Computed values

PBEsol run on RhNi4 (I4/m), (101) slab, thickness t = 9.0 Å finished: theoretical bandgap energy = 0.00 eV